Compound  System  Method  Result
the second transition state in the aqueous cleavage of the Hf-O bond of Hf(OH)3-OTi(OH)3 (a cluster model of doped or mixed HfO2) by H2O2 (keeping its O-O bond)  3 further explicit waters, etchant at 1 mol/L, a path on which the metal first binds the new group; at this point: H transfer  B3LYP-D4/C-PCM  d(Hf–O) for the bond to the leaving group 2.030 Å; imaginary-mode frequency ν<sub>i</sub> (magnitude) 579 cm-1
bimolecular gas-phase exchange Hf(CH<sub>3</sub>O)<sub>4</sub> + Zn(C<sub>2</sub>H<sub>5</sub>)<sub>2</sub> → Hf(C<sub>2</sub>H<sub>5</sub>)(CH<sub>3</sub>O)<sub>3</sub> + Zn(C<sub>2</sub>H<sub>5</sub>)(CH<sub>3</sub>O)  -  ωB97X-D3(BJ)  reacting Hf-O bond length in reactant 1 1.93 Å; Hf-O Mayer BO (reacting bond, reactant 1) 0.98; net charge on the Hf atom in reactant 1 by Hirshfeld partitioning 0.88 e; d(Zn–C) of the reacting bond in the second reactant 1.96 Å; Mayer bond order of the second reactant's reacting zinc–carbon bond 0.97; Hirshfeld atomic charge q(Zn) in the second reactant 0.48 e
the first transition state in the aqueous cleavage of the Hf-O bond of Hf(OSiH3)2(OH)-OSiH3 (a cluster model of a silicate of Hf) by H2O2 (keeping its O-O bond)  3 further explicit waters, etchant at 1 mol/L, a path on which the metal first binds the new group; at this point: Hf-O forms and H transfer  B3LYP-D4/C-PCM  d(Hf–O) for the bond to the leaving group 2.067 Å; imaginary-mode frequency ν<sub>i</sub> (magnitude) 958 cm-1; length of the partially formed Hf-O bond 2.407 Å; entering group–reaction centre–leaving group angle 79 deg
INT2 for cleavage of the Hf-O bond of the HfO<sub>2</sub> model cluster Hf(OH)<sub>3</sub>-OHf(OH)<sub>3</sub> by F⁻ in aqueous solution  2 further explicit waters, etchant at 1 mol/L, a path on which the metal first binds the new group; at this point: with the bond whole and a new group other than water on the metal  B3LYP-D4/C-PCM  d(Hf–O) for the bond to the leaving group 2.184 Å; Hf–F distance to the incoming group 2.041 Å; new bond–leaving group bond angle 85 deg
the first intermediate in the aqueous cleavage of the Hf-O bond of Hf(OH)3-OHf(OH)3 (a cluster model of HfO2) by HF2⁻ with NH4⁺  3 further explicit waters, etchant at 1 mol/L, its parts already together, a path on which the metal first binds the new group; at this point: with the bond whole and a new group other than water on the metal  B3LYP-D4/C-PCM  d(Hf–O) for the bond to the leaving group 2.188 Å; Hf–F distance to the incoming group 2.032 Å; new bond–leaving group bond angle 84 deg
the gas-phase ligand exchange HfH3(CH3O) + AlH3 → HfH4 + AlH2(CH3O)  -  ωB97X-D3(BJ)  reacting Hf-O bond length in reactant 1 1.88 Å; Hf-O Mayer BO (reacting bond, reactant 1) 1.14; net charge on the Hf atom in reactant 1 by Hirshfeld partitioning 0.73 e; d(Al–H) of the reacting bond in the second reactant 1.59 Å; Mayer bond order of the second reactant's reacting aluminum–hydrogen bond 0.95; Hirshfeld atomic charge q(Al) in the second reactant 0.49 e